Calculations on interstitial O near the a-ZrO2/a-Al2O3 interface (within amorphous Al2O3, 5.1 Å off interface 2, attached to 2 O in charge state q = +2, to 3 Al in charge state q = -2) with TASK (remark: one site in one model; one charge is only metastable; the glass itself may hold the carrier; the defect moves or rebonds away from this site; its depth differs with its charge; the same calculation in HSE06 missed its lab check) yield a Fermi level above the amorphous ZrO2 VBM at which charge states +1 and 0 have equal formation energy of 0.33 eV.